Computed values

Within PBEsol, a tetragonal RaAgSF(1 0 0) slab in P4/nmm, tetragonal (8.6 Å thick film) is found to have a conduction band minimum below the vacuum level of 2.52 eV. Within MS-PBEl, the (110) surface of CsZnInP2 in C2/m (11.9 Å film) is found to have a conduction band minimum below the vacuum level of 2.04 eV.